Calculated properties

| Compound | Space group | Case | Method | Remark | Result |
|---|---|---|---|---|---|
| Y(CH$_3$ON)$_2$(HCO$_2$)$_3$ | C2 | - | r²SCAN | - | vibrational contribution to the free energy at 50 K 184 meV/atom; vibrational contribution to the free energy at 100 K 183 meV/atom; vibrational contribution to the free energy at 200 K 174 meV/atom; vibrational contribution to the free energy at 298 K 161 meV/atom; vibrational contribution to the free energy at 600 K 98 meV/atom; vibrational contribution to the free energy at 1000 K -26 meV/atom |
| monoclinic CoC$_2$O$_4$·2H$_2$O | - | - | r2SCAN+U+rVV10 | - | mass-specific isochoric heat capacity at 298 K 0.923 J g⁻¹ K⁻¹ |
| LuWO$_4$ | P2/c | at 600 K | r2SCAN+U | - | lattice heat conductivity 3.4 W m-1 K-1; isotopically pure lattice thermal conductivity 3.4 W m-1 K-1; lattice thermal conductivity κ$_L$ for 100 nm grains 2.8 W m-1 K-1; lattice thermal diffusivity 1.1 mm²/s; C$_V$ 3.25 MJ/(m³ K); anharmonic phonon linewidth as a percentage of phonon frequency (weighted by heat capacity) 4.6 |
| Ba$_2$P$_2$Se$_6$ | P2$_1$/c | - | r2SCAN and r2SCAN+rVV10 | - | low-frequency dielectric constant 9.4 |
| Bi$_4$Ru$_6$O$_{19}$ | P1 | - | r²SCAN | has imaginary modes; without LO-TO splitting | highest phonon wavenumber at q = 0 (without LO–TO splitting) 738 cm-1 |
| NiP$_2$O$_7$ | P2$_1$ | - | r2SCAN+U | - | mean vibrational wavenumber of the Ni sublattice 353 cm-1; mean vibrational wavenumber of the P sublattice 609 cm-1; mean vibrational wavenumber of the O sublattice 533 cm-1 |
| Zr3TiO8 | I-42m | - | r²SCAN | - | high-frequency dielectric constant 5.25; ionic permittivity 33.2; refractive index n 2.29; Δn 0.142; reflectance in the transparent region below the gap 0.154; electronic dipole polarizability 18.6 Å³ per formula unit |
| Fe(C$_4$H$_4$N$_8$)(SCN)$_2$·2H$_2$O | P$\bar{1}$ | conduction electrons | r2SCAN + spin-orbit coupling | The undoped crystal's own electrons and holes change the coefficient by 10 μV/K or more up to 10¹⁹ per cm³ at 600 K and up to 10²⁰ at 900 K, and the second set's often at heavier doping and lower temperature too. Those values hang on the gap, and on giving electrons and holes the same relaxation time. r2SCAN usually makes a gap too narrow. HSE06 gives these bands a gap of 1.83 eV; The electrons are so heavy that they may hop rather than move in bands, which the calculation assumes | largest ratio of power factor to scattering time at room temperature 5.9 ×10¹⁰ W/(m K² s); largest ratio of power factor to scattering time at 600 K 4.7 ×10¹⁰ W/(m K² s); largest ratio of power factor to scattering time at 900 K 3.4 ×10¹⁰ W/(m K² s) |
| TlNdSe$_2$ | R$\bar{3}$m | holes | HSE06 | - | absolute Seebeck coefficient S(T = 600 K) at doping level N = 1e+18 cm⁻³ 417 μV/K; absolute Seebeck coefficient S(T = 600 K) at doping level N = 1e+19 cm⁻³ 226 μV/K; absolute Seebeck coefficient S(T = 600 K) at doping level N = 1e+20 cm⁻³ 82 μV/K |
| NbSbF$_{10}$ | P$\bar{1}$ | holes | HSE06 + spin-orbit coupling | The holes are so heavy that they may hop rather than move in bands, which the calculation assumes | absolute Seebeck coefficient S(T = 300 K) at doping level N = 1e+18 cm⁻³ 761 μV/K; absolute Seebeck coefficient S(T = 300 K) at doping level N = 1e+19 cm⁻³ 563 μV/K; absolute Seebeck coefficient S(T = 300 K) at doping level N = 1e+20 cm⁻³ 364 μV/K; absolute Seebeck coefficient S(T = 300 K) at doping level N = 1e+21 cm⁻³ 167 μV/K |
| InAlS2 | C2/c | holes | r2SCAN + spin-orbit coupling | The undoped crystal's own electrons and holes change the coefficient by 10 μV/K or more up to 10¹⁸ per cm³ at 600 K and up to 10¹⁹ at 900 K, and the second set's often at heavier doping and lower temperature too. Those values hang on the gap, and on giving electrons and holes the same relaxation time. r2SCAN usually makes a gap too narrow. HSE06 gives these bands a gap of 0.92 eV | largest ratio of power factor to scattering time at room temperature 29 ×10¹⁰ W/(m K² s); largest ratio of power factor to scattering time at 600 K 60 ×10¹⁰ W/(m K² s); largest ratio of power factor to scattering time at 900 K 80 ×10¹⁰ W/(m K² s) |
| CaAg$_2$S$_2$ | P$\bar{3}$m1 | - | r²SCAN | without LO-TO splitting | highest phonon wavenumber at q = 0 (without LO–TO splitting) 259 cm-1 |
| Nd$_2$HfS$_5$ | Pnma | - | r²SCAN | without LO-TO splitting | highest phonon wavenumber at q = 0 (without LO–TO splitting) 347 cm-1 |
| VBr$_2$ | P$\bar{3}$m1 | at 300 K | r2SCAN+U+rVV10 | - | single-grain lattice thermal conductivity κ$_l$ (a axis, 100 nm grain) 9.7 W m-1 K-1; lattice contribution to the thermal conductivity along b within one grain of size 100 nm 9.7 W m-1 K-1; lattice thermal conductivity along the c axis within a single 100 nm grain 0.82 W m-1 K-1 |
| CoBr$_2$·2H$_2$O | C2/m | - | r2SCAN+U+rVV10 | - | mean on-site interatomic force constant (IFC) for Co 136 N/m; mean on-site interatomic force constant (IFC) for O 587 N/m; mean on-site interatomic force constant (IFC) for H 264 N/m; mean on-site interatomic force constant (IFC) for Br 63 N/m |
| Na$_4$NiTeO$_6$ | P$\bar{1}$ | at 600 K | r2SCAN+U | - | single-grain lattice thermal conductivity κ$_l$ (a axis, 100 nm grain) 1.8 W m-1 K-1; lattice contribution to the thermal conductivity along b within one grain of size 100 nm 1.4 W m-1 K-1; lattice thermal conductivity along the c axis within a single 100 nm grain 1.4 W m-1 K-1 |
| NbNiAs | Pnma | conduction electrons | HSE06 + spin-orbit coupling | - | absolute Seebeck coefficient S(T = 600 K) at doping level N = 1e+18 cm⁻³ 9 μV/K; absolute Seebeck coefficient S(T = 600 K) at doping level N = 1e+19 cm⁻³ 9 μV/K; absolute Seebeck coefficient S(T = 600 K) at doping level N = 1e+20 cm⁻³ 1 μV/K; absolute Seebeck coefficient S(T = 600 K) at doping level N = 1e+21 cm⁻³ -54 μV/K |
| YPaSe$_4$ | C2/m | at 300 K | r2SCAN+rVV10 | - | lattice contribution to the thermal conductivity parallel to a 3.4 W m-1 K-1; b-direction phonon thermal conductivity k$_{ph}$ 9.6 W m-1 K-1; κ$_L$ along c 8.2 W m-1 K-1 |
| vacancy-ordered double perovskite Cs$_2$TeBr$_6$ | - | at 300 K | r2SCAN+rVV10 | - | lattice heat conductivity 0.42 W m-1 K-1; isotopically pure lattice thermal conductivity 0.43 W m-1 K-1; lattice thermal conductivity κ$_L$ for 100 nm grains 0.39 W m-1 K-1; lattice thermal diffusivity 0.37 mm²/s; C$_V$ 1.14 MJ/(m³ K); anharmonic phonon linewidth as a percentage of phonon frequency (weighted by heat capacity) 6.8 |
| MnFe$_4$SiB$_2$ | I4/mcm | - | r²SCAN | - | B c-axis RMS displacement at 298 K 0.072 Å; u$_{rms}$,⊥c(B, 298 K) 0.066 Å |
| AuGaSe$_2$ | P4$_2$/m | - | r2SCAN+rVV10 | - | square root of the per-axis mean-square displacement (MSD) of Au at 0 K 0.043 Å; square root of the per-axis mean-square displacement (MSD) of Ga at 0 K 0.049 Å; square root of the per-axis mean-square displacement (MSD) of Se at 0 K 0.048 Å |
| Ba$_2$SrTeO$_6$ | R$\bar{3}$ | conduction electrons | r2SCAN + spin-orbit coupling | - | absolute Seebeck coefficient S(T = 600 K) at doping level N = 1e+18 cm⁻³ -492 μV/K; absolute Seebeck coefficient S(T = 600 K) at doping level N = 1e+19 cm⁻³ -296 μV/K; absolute Seebeck coefficient S(T = 600 K) at doping level N = 1e+20 cm⁻³ -125 μV/K; absolute Seebeck coefficient S(T = 600 K) at doping level N = 1e+21 cm⁻³ -71 μV/K |
| Cs$_2$MnV$_2$O$_6$Br$_2$ | Cmm2 | - | r2SCAN+U | - | mean atomic volume 22.3 Å3/atom |
| BeZnSn$_2$As$_4$ | I$\bar{4}$2m | conduction electrons | r2SCAN + spin-orbit coupling | The undoped crystal's own electrons and holes change the coefficient by 10 μV/K or more up to 10¹⁸ per cm³ at 600 K and up to 10¹⁹ at 900 K, and the second set's often at heavier doping and lower temperature too. Those values hang on the gap, and on giving electrons and holes the same relaxation time. r2SCAN usually makes a gap too narrow. HSE06 gives these bands a gap of 0.73 eV | absolute Seebeck coefficient S(T = 600 K) at doping level N = 1e+18 cm⁻³ -368 μV/K; absolute Seebeck coefficient S(T = 600 K) at doping level N = 1e+19 cm⁻³ -219 μV/K; absolute Seebeck coefficient S(T = 600 K) at doping level N = 1e+20 cm⁻³ -92 μV/K |